## SiHCl2(a) → SiHCl(a) + Cl(a) on the (110) face of CsCl-prototype RuSi terminated by both Ru and Si
harmonic transition-state theory on r2SCAN+rVV10//rev-vdW-DF2 results
remark: the same calculation in rev-vdW-DF2 missed its lab check on barriers
200 °C forward rate constant, log10(k/s⁻¹): 4.6
300 °C forward rate constant, log10(k/s⁻¹): 6.1
400 °C forward rate constant, log10(k/s⁻¹): 7.1
common logarithm of the rate constant of the back reaction in s⁻¹ per site, at 300 °C and unit coverages: 11.3

## reaction N2H4* → 2 NH2* on Ir(111) precovered with 1.9 (MeCp) per nm², cell cross-section 1.61 nm^2
harmonic transition-state theory on r2SCAN+rVV10//rev-vdW-DF2 results
remark: the same calculation in rev-vdW-DF2 missed its lab check on clean surfaces' barriers
200 °C forward rate constant, log10(k/s⁻¹): 9.0
300 °C forward rate constant, log10(k/s⁻¹): 9.5
400 °C forward rate constant, log10(k/s⁻¹): 9.9
common logarithm of the rate constant of the back reaction in s⁻¹ per site, at 300 °C and unit coverages: 0.0

## reaction Ru(Me-amd)2* → Ru(Me-amd)* + Me-amd* on Ru(10-11), Me-amd: N,N'-dimethylacetamidinate
harmonic transition-state theory on RPBE//rev-vdW-DF2 results
remark: a much lower path may exist; DFT didn't follow the whole path
200 °C forward rate constant, log10(k/s⁻¹): 0.2
300 °C forward rate constant, log10(k/s⁻¹): 2.9
400 °C forward rate constant, log10(k/s⁻¹): 4.7
common logarithm of the rate constant of the back reaction in s⁻¹ per site, at 300 °C and unit coverages: 0.6

## the reaction AlH2(N(CH3)2)* → AlH(N(CH3)2)* + H* on Al/Rh-terminated RhAl(110)
harmonic transition-state theory on RPBE//rev-vdW-DF2 results
200 °C forward rate constant, log10(k/s⁻¹): 12.9
300 °C forward rate constant, log10(k/s⁻¹): 12.9
400 °C forward rate constant, log10(k/s⁻¹): 13.0
common logarithm of the rate constant of the back reaction in s⁻¹ per site, at 300 °C and unit coverages: 12.0
log10 of the probability of reaction per surface impingement from the gas at 300 °C: 0.0

## breakdown of CNC(CH2)NC already adsorbed on rhodium (111) into CH2CNC* and CN*
harmonic transition-state theory on r2SCAN+rVV10//rev-vdW-DF2 results
remark: the same calculation in rev-vdW-DF2 missed its lab check on barriers; the slab's lower magnetic state isn't used
200 °C forward rate constant, log10(k/s⁻¹): 1.8
300 °C forward rate constant, log10(k/s⁻¹): 3.7
400 °C forward rate constant, log10(k/s⁻¹): 5.0
common logarithm of the rate constant of the back reaction in s⁻¹ per site, at 300 °C and unit coverages: 4.9

## reaction Ni(CH2CHCH2)(Cp)* → Ni(Cp)* + CH2CHCH2* on Al/Ni-terminated NiAl(110)
harmonic transition-state theory on optB88-vdW//rev-vdW-DF2 results
remark: the same calculation in rev-vdW-DF2 missed its lab check on barriers; DFT didn't follow the whole path
200 °C forward rate constant, log10(k/s⁻¹): -1.3
300 °C forward rate constant, log10(k/s⁻¹): 1.0
400 °C forward rate constant, log10(k/s⁻¹): 2.6
common logarithm of the rate constant of the back reaction in s⁻¹ per site, at 300 °C and unit coverages: -9.7
log10 of the probability of reaction per surface impingement from the gas at 300 °C: -10.0

## formation of SiH3* and SiH2* from SiH3SiH2* on (021)-oriented C49-TiSi2 with silicon termination (axis convention a < c < b)
harmonic transition-state theory on RPBE//rev-vdW-DF2 results
200 °C forward rate constant, log10(k/s⁻¹): 8.3
300 °C forward rate constant, log10(k/s⁻¹): 9.1
400 °C forward rate constant, log10(k/s⁻¹): 9.7
common logarithm of the rate constant of the back reaction in s⁻¹ per site, at 300 °C and unit coverages: 5.3

## the reaction Ta(NH2)F* → Ta(NH2)* + F* on N-terminated ε-TaN(10-11)
harmonic transition-state theory on optB88-vdW//rev-vdW-DF2 results
remark: the same calculation in rev-vdW-DF2 missed its lab check on barriers
200 °C forward rate constant, log10(k/s⁻¹): 2.3
300 °C forward rate constant, log10(k/s⁻¹): 4.1
400 °C forward rate constant, log10(k/s⁻¹): 5.3
common logarithm of the rate constant of the back reaction in s⁻¹ per site, at 300 °C and unit coverages: 7.4

## reaction Ti(N(CH3)2)2(NH2)Cl2* → Ti(N(CH3)2)2(NH2)Cl* + Cl* on N/Ti-terminated TiN(100)
harmonic transition-state theory on rev-vdW-DF2 results
remark: this method missed its lab check on barriers
200 °C forward rate constant, log10(k/s⁻¹): 6.7
300 °C forward rate constant, log10(k/s⁻¹): 7.7
400 °C forward rate constant, log10(k/s⁻¹): 8.5
common logarithm of the rate constant of the back reaction in s⁻¹ per site, at 300 °C and unit coverages: 6.5

## reaction TaF* + H* → Ta* + HF* on Al-terminated Al3Ta(110)
harmonic transition-state theory on r2SCAN+rVV10//rev-vdW-DF2 results
remark: the same calculation in rev-vdW-DF2 missed its lab check on barriers; the saddle is only one stage's, and another may be higher; DFT didn't follow the whole path
log10 of the forward reaction rate per site in s⁻¹ at unit coverages and 200 °C: -11.4
log10 of the forward reaction rate per site in s⁻¹ at unit coverages and 300 °C: -6.9
log10 of the forward reaction rate per site in s⁻¹ at unit coverages and 400 °C: -3.8
common logarithm of the rate constant of the back reaction in s⁻¹ per site, at 300 °C and unit coverages: 12.2

## *SiH2Cl → *SiHCl + *H on TaSi2(10-12) (Si-terminated)
harmonic transition-state theory on rev-vdW-DF2 results
remark: this method missed its lab check on barriers; further bonds break past the saddle
200 °C forward rate constant, log10(k/s⁻¹): 13.0
300 °C forward rate constant, log10(k/s⁻¹): 13.1
400 °C forward rate constant, log10(k/s⁻¹): 13.1
common logarithm of the rate constant of the back reaction in s⁻¹ per site, at 300 °C and unit coverages: 10.3

## cyclo[CH(SiH3)CHCHCHCH](ads) → cyclo[CH(SiH2)CHCHCHCH](ads) + H(ads) over Si-terminated NiSi2 (111)
harmonic transition-state theory on optB88-vdW//rev-vdW-DF2 results
remark: the same calculation in rev-vdW-DF2 missed its lab check on barriers
200 °C forward rate constant, log10(k/s⁻¹): -3.9
300 °C forward rate constant, log10(k/s⁻¹): -1.1
400 °C forward rate constant, log10(k/s⁻¹): 0.9
common logarithm of the rate constant of the back reaction in s⁻¹ per site, at 300 °C and unit coverages: -4.4
log10 of the probability of reaction per surface impingement from the gas at 300 °C: -7.9

## the reaction CH2CHCC* → CHCHCC* + H* on Mo(111)
harmonic transition-state theory on optB88-vdW//rev-vdW-DF2 results
remark: the same calculation in rev-vdW-DF2 missed its lab check on barriers
200 °C forward rate constant, log10(k/s⁻¹): 7.0
300 °C forward rate constant, log10(k/s⁻¹): 8.0
400 °C forward rate constant, log10(k/s⁻¹): 8.7
common logarithm of the rate constant of the back reaction in s⁻¹ per site, at 300 °C and unit coverages: 5.0

## the reaction CH3CHCH2* → CH3CHCH* + H* on Al-terminated γ-TiAl(110)
harmonic transition-state theory on r2SCAN+rVV10//rev-vdW-DF2 results
remark: the same calculation in rev-vdW-DF2 missed its lab check on barriers; the slab's lower magnetic state isn't used
200 °C forward rate constant, log10(k/s⁻¹): 7.7
300 °C forward rate constant, log10(k/s⁻¹): 8.3
400 °C forward rate constant, log10(k/s⁻¹): 8.7
common logarithm of the rate constant of the back reaction in s⁻¹ per site, at 300 °C and unit coverages: 3.5
log10 of the probability of reaction per surface impingement from the gas at 300 °C: -3.9

## surface reaction PF2* → PF* + F* on the Si-terminated MnP-type RhSi(011) surface (axes b < a < c)
harmonic transition-state theory on rev-vdW-DF2 results
remark: this method missed its lab check on barriers
200 °C forward rate constant, log10(k/s⁻¹): 10.0
300 °C forward rate constant, log10(k/s⁻¹): 10.5
400 °C forward rate constant, log10(k/s⁻¹): 10.8
common logarithm of the rate constant of the back reaction in s⁻¹ per site, at 300 °C and unit coverages: 0.7

## reaction Mo(N(CH3)2)4(NH3)* → Mo(HN(CH3)2)(N(CH3)2)3(NH2)* on Mo/N-terminated β-Mo2N(001)
harmonic transition-state theory on rev-vdW-DF2 results
remark: this method missed its lab check on barriers; only an estimate, as no saddle converged
200 °C forward rate constant, log10(k/s⁻¹): 10.9
300 °C forward rate constant, log10(k/s⁻¹): 11.1
400 °C forward rate constant, log10(k/s⁻¹): 11.2
common logarithm of the rate constant of the back reaction in s⁻¹ at 300 °C: 2.4

## reaction CN* → C* + N* on Si-terminated tetragonal MoSi2(112)
harmonic transition-state theory on rev-vdW-DF2 results
remark: this method missed its lab check on barriers; the surface itself rearranges; a much lower path may exist
200 °C forward rate constant, log10(k/s⁻¹): -8.0
300 °C forward rate constant, log10(k/s⁻¹): -4.6
400 °C forward rate constant, log10(k/s⁻¹): -2.3
common logarithm of the rate constant of the back reaction in s⁻¹ per site, at 300 °C and unit coverages: -4.3

## step CoO(L)* → Co(L)* + O* on Co(0001) (L = N,N'-dimethylacetamidinate), Me-amd: N,N'-dimethylacetamidinate
harmonic transition-state theory on r2SCAN+rVV10//rev-vdW-DF2 results
remark: the same calculation in rev-vdW-DF2 missed its lab check on barriers; its magnetic state may differ from rev-vdW-DF2's
200 °C forward rate constant, log10(k/s⁻¹): 0.1
300 °C forward rate constant, log10(k/s⁻¹): 2.2
400 °C forward rate constant, log10(k/s⁻¹): 3.7
common logarithm of the rate constant of the back reaction in s⁻¹ per site, at 300 °C and unit coverages: 5.5

## the reaction cyclo[CH(SiCl)CHCHCHCH]* → cyclo[CH(Si)CHCHCHCH]* + Cl* on Si-terminated Mo3Si(110)
harmonic transition-state theory on rev-vdW-DF2 results
remark: this method missed its lab check on barriers
200 °C forward rate constant, log10(k/s⁻¹): 7.0
300 °C forward rate constant, log10(k/s⁻¹): 8.3
400 °C forward rate constant, log10(k/s⁻¹): 9.2
common logarithm of the rate constant of the back reaction in s⁻¹ per site, at 300 °C and unit coverages: 10.4

## *HCN → *CN + *H on NbSi2(10-12) (Si-terminated)
harmonic transition-state theory on rev-vdW-DF2 results
remark: this method missed its lab check on barriers; the surface itself rearranges; the barrier may be far too high, as the path may not begin at the reactant's lowest pose
200 °C forward rate constant, log10(k/s⁻¹): 2.8
300 °C forward rate constant, log10(k/s⁻¹): 4.8
400 °C forward rate constant, log10(k/s⁻¹): 6.2
common logarithm of the rate constant of the back reaction in s⁻¹ per site, at 300 °C and unit coverages: 6.4
log10 of the probability of reaction per surface impingement from the gas at 300 °C: 0.0

## H-transfer step from adsorbed CHCOH to the Cu(111) surface, CHCOH* → CHCO* + H*
harmonic transition-state theory on rev-vdW-DF2 results
remark: this method missed its lab check on barriers; a much lower path may exist
200 °C forward rate constant, log10(k/s⁻¹): 2.2
300 °C forward rate constant, log10(k/s⁻¹): 4.4
400 °C forward rate constant, log10(k/s⁻¹): 5.9
common logarithm of the rate constant of the back reaction in s⁻¹ per site, at 300 °C and unit coverages: 0.8
log10 of the probability of reaction per surface impingement from the gas at 300 °C: 0.0

## *CO2 → *CO + *O on Mo5Si3(110) (Si-terminated)
harmonic transition-state theory on RPBE//rev-vdW-DF2 results
remark: the reactant is unbound in this method, so this means little
200 °C forward rate constant, log10(k/s⁻¹): 9.4
300 °C forward rate constant, log10(k/s⁻¹): 10.2
400 °C forward rate constant, log10(k/s⁻¹): 10.7

## reaction Hf(N(CH3)2)2* + H* → Hf(N(CH3)2)* + HN(CH3)2* on Si-terminated HfSi(210) (axes b < c < a)
harmonic transition-state theory on RPBE//rev-vdW-DF2 results
remark: a lower minimum lies just before the saddle; no saddle was found on the path
log10 of the forward reaction rate per site in s⁻¹ at unit coverages and 200 °C: -0.1
log10 of the forward reaction rate per site in s⁻¹ at unit coverages and 300 °C: 2.3
log10 of the forward reaction rate per site in s⁻¹ at unit coverages and 400 °C: 4.0

## breakdown of CNC(CH2)NC already adsorbed on nickel (111) into CH2CNC* and CN*
harmonic transition-state theory on RPBE//rev-vdW-DF2 results
200 °C forward rate constant, log10(k/s⁻¹): -6.9
300 °C forward rate constant, log10(k/s⁻¹): -3.4
400 °C forward rate constant, log10(k/s⁻¹): -0.9
common logarithm of the rate constant of the back reaction in s⁻¹ per site, at 300 °C and unit coverages: 7.4

## AlH(acac)* → AlH* + acac* on CoAl(110) (Al/Co termination), acac: acetylacetonate
harmonic transition-state theory on rev-vdW-DF2 results
remark: this method missed its lab check on barriers; a much lower path may exist; an earlier saddle may be higher
200 °C forward rate constant, log10(k/s⁻¹): -8.7
300 °C forward rate constant, log10(k/s⁻¹): -5.1
400 °C forward rate constant, log10(k/s⁻¹): -2.6
common logarithm of the rate constant of the back reaction in s⁻¹ per site, at 300 °C and unit coverages: 5.2

## CHCHC_ad → CHCC_ad + H_ad on the (010) facet of ScSi terminated by both Sc and Si (axis lengths c < a < b)
harmonic transition-state theory on optB88-vdW//rev-vdW-DF2 results
remark: the same calculation in rev-vdW-DF2 missed its lab check on barriers
200 °C forward rate constant, log10(k/s⁻¹): -2.6
300 °C forward rate constant, log10(k/s⁻¹): 0.2
400 °C forward rate constant, log10(k/s⁻¹): 2.2